DFT results

Cs3K2RbS6 (space group #44); DFT-r2SCAN; formation energy -1.10 eV per atom
Sn2Se3Te (space group #6), 2D form, layer number N = 1; rVV10; formation energy -0.12 eV per atom
Zr4AsSe5 (space group #12); DFT-PBEsol; formation energy -1.33 eV per atom
Ca2PN3 (space group #64); DFT-r2SCAN; formation energy -1.33 eV per atom
YSc2N3 (space group #129); PET-OMAD-S (machine-learned potential); formation energy -1.97 eV per atom
FePd2Cu (space group #139); PET-OMat-S (machine-learned potential); formation energy -0.11 eV per atom
Fe4RhPd4 (space group #139); DFT-PBEsol; formation energy 0.02 eV per atom
AsPTe3 (space group #12); rVV10; formation energy 0.10 eV per atom